Ba₂Sr₂Zr₂SnPbO₁₂ (space group P-4m2) / MACE-MPA-0 (machine-learned potential) / maximum phonon frequency at Γ (simulation cell): 743.5 cm^-1
In2Ga3AsN4 (space group P1) / PBEsol (remark: doubtful: the gap is so narrow that the bands may be inverted) / hole effective mass (harmonic mean over directions): 0.077 m₀
MoTe₄Br, neutral Vac_Te defect (site 1 of 4) in a sheet, cell size N_atoms = 36 / PBEsol / EA: 4.3 eV
Si₃C₂Ge (space group P3m1), As_Ge defect, 1 of 4 replaced / GFN1-xTB (tight binding) / near-Fermi-level density of states (DOS, window half-width ≈ 0.4 eV): 0.224 states/eV per atom
Ge, (001) surface, 13.0 Å layer with hydrogen surface passivation / HSE06 / IP: 5.0 eV
Ru, (111) slab, roughly 11 Å in thickness, outermost Ru sites occupied by Au / PBE / near-Fermi-level density of states (DOS, window half-width ≈ 0.2 eV): 0.803 states/eV per atom
PtNiSi2 (space group Pmn21), (100) surface, 3.5 Å film / r2SCAN / near-Fermi-level density of states (DOS, window half-width ≈ 0.2 eV): 0.634 states/eV per atom
PbSnTe₂ (space group Cmmm), neutral Pb_Sn defect, biaxially strained by -1% in the (110) plane ({100} in cubic notation), cell of 32 atoms, elemental reference states / PET-MAD-S 1.6 (machine-learned potential) / ΔE_f: -0.4 eV
PtPdSi₂ (space group P2₁/m), neutral Pdᵢ defect, -3% biaxial strain in the (010) plane of the ordered structure, 32-atom supercell, referenced to the pure elements / PET-OMat-S (machine-learned potential) / ΔE_f: 2.0 eV
marcasite-type OsP₂ (space group Pnnm), (010) surface, 8.8 Å thick / LDA / IP: 5.4 eV
ferroelectric LiTaO3 (space group R3c), (11-20) surface, 5.1 Å film / PBEsol / nearest-neighbor distance averaged over all atoms: 1.856 Å / slab thickness between the outermost nuclei: 4.761 Å
CrSi2-type NbGe₂ / PBE+rVV10L / near-Fermi-level density of states (DOS, window half-width ≈ 0.4 eV): 0.369 states/eV per atom